Computed values

crystal; symmetry; case; method; result
In₄NPAs₂; R3m, No. 160; uniaxial ε_[1-100] = +2%, ε_⊥ = 0; SevenNet-0 (machine-learned potential); lowest zone-centre optic mode frequency (negative when imaginary) 26.99 cm^-1
WTi5N3; P3m1; -; r2SCAN meta-GGA; density of electronic states g(E) within roughly 0.2 eV on either side of the Fermi level 0.682 states/eV per atom